Formula	System	Method	Remark	Segregation energy from a substitutional site in bulk Ru (negative if bound) [eV]
P in hcp Ru at the symmetric tilt grain boundary with boundary plane (11-24) and rotation axis [1-100]	solute at the most compressed Ru site of the GB, 1 atom per 0.65 nm²	DFT (r2SCAN)	this method missed its lab check	-0.38